Computed values

[ωB97X-D3(BJ)] post-reaction complex of the ligand exchange MoCl4 + AlH3 → MoHCl3 + AlH2Cl in the gas phase, triplet: Cl-Al Mayer bond order (additional bond between the two reactants) = 0.66, total Hirshfeld charge on the first reactant's atoms = -0.07 e, net spin population on the first reactant's atoms = 1.94